Within MS0, rhombohedral Cs₂SrTe₂O₈ [R3̄m] is found to have a volume of 20.0 Å³/atom.
Within BEEF-vdW, orthorhombic Sr₄AuCu₃ [Pmm2] is found to have a density of states within about 0.2 eV of the Fermi level of 0.584 states/eV per atom.
orthorhombic ordered HfSn₀.₅Si₀.₅O₄ [Imm2] was studied in SevenNet-0+D3(BJ) (machine-learned potential), where its bulk modulus equals 212 GPa.
Within HSE06, orthorhombic AgTeS₂ [Pmn2₁] (at 2 GPa) is found to have a theoretical band gap of 0.00 eV.